DFT results

Task: estimate the r2SCAN result for the La-Mg compound La2Mg3 (P4/mmm, no. 123).
Answer: electrons per atom (filled shells, La 5d) 2.8, band centre from the Fermi level (filled shells, La 5d) -1.11 eV, electrons per atom (filled shells, La 4f) 0.1 and band centre from the Fermi level (filled shells, La 4f) -0.63 eV

Task: estimate the r2SCAN+U result for CoBa2SbO6 (I4/mmm, no. 139).
Answer: electrons per atom (filled shells, Sb 5p) 1.1, band centre from the valence band top (filled shells, Sb 5p) -4.46 eV, electrons per atom (filled shells, O 2p) 5.2 and band centre from the valence band top (filled shells, O 2p) -1.91 eV

Task: estimate the r2SCAN result for RbFeVSe3 (rubidium iron vanadium selenide) (P21/m, no. 11).
Answer: electrons per atom (filled shells, Se 4p) 4.8 and band centre from the Fermi level (filled shells, Se 4p) -3.04 eV

Q: What does r2SCAN+U give for Mn(SO2)2(AsF6)2 (Fdd2)?
A: The electrons per atom (filled shells, S 3p) is 2.2, the band centre from the valence band top (filled shells, S 3p) is -5.14 eV, the electrons per atom (filled shells, O 2p) is 4.7, the band centre from the valence band top (filled shells, O 2p) is -3.53 eV, the electrons per atom (filled shells, F 2p) is 5.6 and the band centre from the valence band top (filled shells, F 2p) is -3.68 eV.